Compound; Space group; Functional; Remark; Wiedemann–Franz electronic thermal conductivity at room temperature [W/m·K]; Bulk-to-shear modulus ratio; Compressional wave velocity [km/s]; Transverse speed of sound [km/s]; Debye sound velocity v_D [km/s]; θ_D [K]; Amorphous limit of the lattice thermal conductivity [W/m·K]
rhombohedral Ni1 Ta2 V3; R-3m; r2SCAN; metallic, and in good metals electrons carry most of the heat; 13; 2.44; 5.51; 2.84; 3.18; 389; 1.1